- Ga4Al4P5As3 (space group Cm), neutral As-on-P antisite (site 1 of 5), 32-atom cell, from the pure elements: GGA-PBE (remark: doubtful: it includes the strain energy of another functional's geometry) ΔE_f 0.3 eV
- Ba₇Ga₄As₉ (space group Pmmn, orthorhombic), neutral point defect Baᵢ, 40-atom cell, chemical potentials of the pure elements: GGA-PBEsol (remark: doubtful) ΔE_f 1.1 eV
- YSc₂Ga₂N₅ (space group R3̄m, rhombohedral), neutral point defect Hᵢ, 30-atom cell, chemical potentials of the pure elements: r²SCAN ΔE_f 1.2 eV
- Ti₅Ge₃ (space group P6₃/mcm, hexagonal), neutral point defect V_Ti (8-fold site), supercell of 32 atoms, under titanium-rich conditions: optB88-vdW (remark: doubtful: it includes the strain energy of another functional's geometry) ΔE_f 2.0 eV